{"compound": "HCl* dissociation to Cl* and H* on the Rh(100) surface", "method": "harmonic transition-state theory on r2SCAN+rVV10//rev-vdW-DF2", "remark": "the same calculation in rev-vdW-DF2 missed its lab check on barriers; no saddle, as the path falls straight to the products; a reactant or product has no intact minimum", "log10 of the reverse rate coefficient in s⁻¹ per surface site at 300 °C, for unit coverages of the reacting species": -3.7}
{"compound": "the reaction Ir(hfac)(CO)* → Ir(CO)* + hfac* on Ir(100)", "system": "hfac: hexafluoroacetylacetonate", "method": "harmonic transition-state theory on rev-vdW-DF2", "remark": "this method missed its lab check on barriers; the barrier may be too low, as DFT didn't follow the whole path", "log10 of the reverse rate coefficient in s⁻¹ per surface site at 300 °C, for unit coverages of the reacting species": 5.7}
{"compound": "reaction Ir(cyclo[CCHCHCHCH])* → Ir* + cyclo[CCHCHCHCH]* on Si-terminated IrSi(011) (axes b < a < c) precovered with 15.3 Si per nm²", "system": "1.57 nm² surface supercell", "method": "harmonic transition-state theory on optB88-vdW//rev-vdW-DF2", "remark": "the same calculation in rev-vdW-DF2 missed its lab check on clean surfaces' barriers; the surface itself rearranges; an adsorbed state may be short-lived; the saddle has no imaginary mode on a rigid slab; the layer is metastable", "log10 of the reverse rate coefficient in s⁻¹ per surface site at 300 °C, for unit coverages of the reacting species": -1.2}
{"compound": "Si2H6* → SiH3SiH2* + H* over Si-terminated NbSi2(10-12) in the presence of 7.8 CH3 per nm²", "system": "1.53 nm² surface supercell", "method": "harmonic transition-state theory on r2SCAN+rVV10//rev-vdW-DF2", "remark": "the same calculation in rev-vdW-DF2 missed its lab check on clean surfaces' barriers; the surface itself rearranges; the layer rearranges into a higher form than its reference, and a lower one may exist; may include a further rebuilding of the surface; only an estimate, as no saddle converged", "log10 of the reverse rate coefficient in s⁻¹ per surface site at 300 °C, for unit coverages of the reacting species": 5.6}